Computed values

When NbV3Mo2Si2 (Pmm2) (+1% uniaxial strain along [010]) is calculated with r2SCAN meta-GGA, the volume is 14.1 Å³/atom.

We ran rev-vdW-DF2 on TaPbC2 (P3m1) and found that its volume is 16.9 Å³/atom.

We ran optPBE-vdW on Au5Zn3 (P4/mmm) (at 5 GPa) and found that its volume is 16.3 Å³/atom.

We ran PET-OMAD-S (machine-learned potential) on HfZrW2C4 (P2/m) and found that its volume is 11.2 Å³/atom.